- otherwise adsorbate-free GaSb(110) surface, reaction Al(CH3)2* → AlCH3* + CH3(g) (desorption of a radical) at a surface Sb atom, slab model with a 1.58 nm² lateral cell: RPBE//r²SCAN+rVV10 (remark: not checked against measurements; includes a rearrangement of the surface) desorption energy, ΔE<sub>des</sub> 2.08 eV
- otherwise adsorbate-free GaP(110) surface, reaction C2H5* → C2H5(g) (desorption of a radical) at a surface Ga atom, next to an unterminated P atom, 1.25 nm² supercell: rev-vdW-DF2//r²SCAN+rVV10 (remark: not checked against measurements) desorption energy, ΔE<sub>des</sub> 1.16 eV
- otherwise clean InAs(111)B-2×2, reaction Cl* → Cl(g) (desorption of a radical) at a surface As adatom, a neighbouring As bears nothing, 1.92 nm² cell: RPBE//r²SCAN+rVV10 (remark: not checked against measurements) desorption energy, ΔE<sub>des</sub> 1.44 eV